Computed values

the gas-phase dissociative electron attachment e⁻ + AlH(NMe2) → AlH + NMe2⁻ was studied in ωB97M-V//ωB97X-D3(BJ) (remark: not checked against measurements), where its thermochemical threshold at 0 K equals 1.84 eV. Within PBE0-D3(BJ)//ωB97X-D3(BJ), the gas-phase dissociative ionization e⁻ + MoCl5(NHMe2) → MoCl5 + HNMe2⁺ + 2 e⁻ (remark: not checked against measurements) is found to have a thermochemical threshold at 0 K of 9.19 eV. the gas-phase DEA reaction SiH2I2 + e⁻ → SiHI2⁻ + H was studied in r²SCAN-D4//ωB97X-D3(BJ) (remark: not checked against measurements), where its thermochemical threshold at 0 K equals 0.88 eV. Within r²SCAN-D4//ωB97X-D3(BJ), the gas-phase ion-pair formation e⁻ + HiPr-fmd → (CH3)2CHNCHNH⁻ + iPr⁺ + e⁻ (parent molecule: N,N'-diisopropylformamidine) (remark: not checked against measurements) is found to have a thermochemical threshold at 0 K of 8.68 eV. the gas-phase reaction e + BF(NH2)2 → NH2⁺ + BF(NH2) + 2e was studied in ωB97M-V//ωB97X-D3(BJ) (remark: not checked against measurements), where its thermochemical threshold at 0 K equals 16.74 eV. the gas-phase dissociative electron attachment e⁻ + SeCl(SMe) → SeCl + SMe⁻ was studied in CCSD(T)//ωB97X-D3(BJ) (remark: not checked against measurements), where its thermochemical threshold at 0 K equals 0.61 eV. the gas-phase dissociative electron attachment e⁻ + ReO → Re + O⁻ was studied in CCSD(T)//ωB97X-D3(BJ) (remark: not checked against measurements; some of this molecule's thresholds have a large triples correction; a ground state's spin is unsure; lacks the spin-orbit correction), where its thermochemical threshold at 0 K equals 3.48 eV. Within ωB97M-V//ωB97X-D3(BJ), the gas-phase dissociative ionization e⁻ + ZrCl2(OEt) → ZrCl(OEt) + Cl⁺ + 2 e⁻ (remark: not checked against measurements; a ground state's spin is unsure) is found to have a thermochemical threshold at 0 K of 18.41 eV. Within B2GP-PLYP-D3(BJ)//ωB97X-D3(BJ), electron-attachment-induced NH3 loss from gas-phase Pt(CO)2(NH3) giving Pt(CO)2⁻ (remark: not checked against measurements) is found to have a thermochemical threshold at 0 K of -0.38 eV. Within B2GP-PLYP-D3(BJ)//ωB97X-D3(BJ), the gas-phase DEA reaction TiCl(OH)2 + e⁻ → Ti(OH)2 + Cl⁻ (remark: not checked against measurements) is found to have a thermochemical threshold at 0 K of 1.31 eV. Within PBE0-D3(BJ)//ωB97X-D3(BJ), the gas-phase dissociative electron attachment e⁻ + GaMe(hfac) → GaMe + hfac⁻ (hfac: hexafluoroacetylacetonato) (remark: not checked against measurements) is found to have a thermochemical threshold at 0 K of -0.58 eV. Within B2GP-PLYP-D3(BJ)//ωB97X-D3(BJ), the gas-phase ion-pair formation e⁻ + TaHF3 → TaF3⁺ + H⁻ + e⁻ (remark: not checked against measurements) is found to have a thermochemical threshold at 0 K of 10.20 eV. the gas-phase dissociative electron attachment e⁻ + Mg(allyl)2 → Mg(allyl) + allyl⁻ was studied in ωB97M-V//ωB97X-D3(BJ) (remark: not checked against measurements), where its thermochemical threshold at 0 K equals 1.81 eV. the gas-phase DEA reaction SbHBr + e⁻ → SbBr⁻ + H was studied in B2GP-PLYP-D3(BJ)//ωB97X-D3(BJ) (remark: not checked against measurements), where its thermochemical threshold at 0 K equals 0.89 eV. Within PBE0-D3(BJ)//ωB97X-D3(BJ), the gas-phase dissociative electron attachment e⁻ + Re(O)Me → ReO + CH3⁻ (remark: not checked against measurements; a ground state's spin is unsure; lacks the spin-orbit correction) is found to have a thermochemical threshold at 0 K of 3.30 eV. Within ωB97M-V//ωB97X-D3(BJ), the gas-phase dissociative ionization e⁻ + MoMe(CO)3 → MoMe(CO)2⁺ + CO + 2 e⁻ (remark: not checked against measurements) is found to have a thermochemical threshold at 0 K of 8.52 eV. Within ωB97M-V//ωB97X-D3(BJ), the gas-phase DEA reaction MoCl5(NCO) + e⁻ → MoCl4(NCO) + Cl⁻ (remark: not checked against measurements; far from the other functionals) is found to have a thermochemical threshold at 0 K of -2.57 eV. Within B2GP-PLYP-D3(BJ)//ωB97X-D3(BJ), the gas-phase EI fragmentation V(SiH3)Cl3 + e⁻ → [V(SiH3)Cl2]⁺ (rearrangement ion) + Cl + 2e⁻ (remark: not checked against measurements; spin-contaminated) is found to have a thermochemical threshold at 0 K of 10.61 eV. the gas-phase dissociative ionization e⁻ + Si(NMe2)2 → Si(NMe2)⁺ + NMe2 + 2 e⁻ was studied in PBE0-D3(BJ)//ωB97X-D3(BJ) (remark: not checked against measurements), where its thermochemical threshold at 0 K equals 9.91 eV. Within B2GP-PLYP-D3(BJ)//ωB97X-D3(BJ), the gas-phase dissociative electron attachment e⁻ + Ir(EtCp)(C2H4) → Ir(C2H4)⁻ + EtCp (remark: not checked against measurements; a ground state's spin is unsure) is found to have a thermochemical threshold at 0 K of 3.75 eV. the electron-induced loss of a singly charged hydrogen cation from gas-phase AlH(NiPr2) leaving neutral Al(NiPr2) and 2 free electrons was studied in ωB97M-V//ωB97X-D3(BJ) (remark: not checked against measurements), where its thermochemical threshold at 0 K equals 15.05 eV. Within B2GP-PLYP-D3(BJ)//ωB97X-D3(BJ), the electron-induced loss of a singly charged bromine cation from gas-phase TiCl2Br2 leaving neutral TiCl2Br and 2 free electrons (remark: not checked against measurements) is found to have a thermochemical threshold at 0 K of 15.13 eV. Within r²SCAN-D4//ωB97X-D3(BJ), the gas-phase ion-pair formation e⁻ + GaMeI → GaI⁺ + CH3⁻ + e⁻ (remark: not checked against measurements) is found to have a thermochemical threshold at 0 K of 10.13 eV. the gas-phase ion-pair formation e⁻ + SiMe2(CF3) → SiMe2⁺ + CF3⁻ + e⁻ was studied in B2GP-PLYP-D3(BJ)//ωB97X-D3(BJ) (remark: not checked against measurements), where its thermochemical threshold at 0 K equals 8.68 eV. the gas-phase dissociative electron attachment e⁻ + GeH3(NEt2) → GeH3 + NEt2⁻ was studied in r²SCAN-D4//ωB97X-D3(BJ) (remark: not checked against measurements), where its thermochemical threshold at 0 K equals 2.05 eV. the gas-phase dissociative ionization e⁻ + n-C5H12 → CH3CH2CHCH2CH3⁺ + H + 2 e⁻ (parent molecule: pentane) was studied in CCSD(T)//ωB97X-D3(BJ), where its thermochemical threshold at 0 K equals 11.33 eV. the polar dissociation of an isolated CFBr2 molecule to CFBr⁺ and Br⁻ by electron impact was studied in CCSD(T)//ωB97X-D3(BJ) (remark: not checked against measurements), where its thermochemical threshold at 0 K equals 8.44 eV. the gas-phase electron-impact dissociative ionization e + RuO2H → RuO2⁺ + H + 2e was studied in ωB97M-V//ωB97X-D3(BJ) (remark: not checked against measurements), where its thermochemical threshold at 0 K equals 12.51 eV. Within B2GP-PLYP-D3(BJ)//ωB97X-D3(BJ), the gas-phase dissociative electron attachment e⁻ + W(OMe)2 → W(OMe) + OCH3⁻ (remark: not checked against measurements; a ground state's spin is unsure) is found to have a thermochemical threshold at 0 K of 3.87 eV. the gas-phase dissociative electron attachment e⁻ + EtSH → CH3CH2S⁻ + H (parent molecule: ethanethiol) was studied in B2GP-PLYP-D3(BJ)//ωB97X-D3(BJ) (remark: not checked against measurements), where its thermochemical threshold at 0 K equals 1.75 eV. Within B2GP-PLYP-D3(BJ)//ωB97X-D3(BJ), the gas-phase dissociative ionization e⁻ + Sc(vinyl)Cl2 → Sc(vinyl)Cl⁺ + Cl + 2 e⁻ (remark: not checked against measurements) is found to have a thermochemical threshold at 0 K of 11.64 eV. the gas-phase dissociative electron attachment e⁻ + SiH2(iPr) → SiH2⁻ + iPr was studied in r²SCAN-D4//ωB97X-D3(BJ) (remark: not checked against measurements), where its thermochemical threshold at 0 K equals 1.15 eV.